- 4H-SiC, Ta on the C site, 4H polytype, quasi-cubic (k) C site, charge +1, Ta relaxed off the site, no free-carrier scattering, 1e20 defects/cm³, 300 K, relaxation-time approximation: HSE06 (partly with r2SCAN force constants) + T-matrix and Boltzmann transport (remark: the same calculation in r2SCAN missed its lab check on dopants that give free carriers; the defect's scattering is probably a little low; from a small supercell, whose images affect the defect strongly) phonon frequency at 50% thermal conductivity accumulation 2.1 THz, mean free path below which phonons carry 50% of the heat 460 nm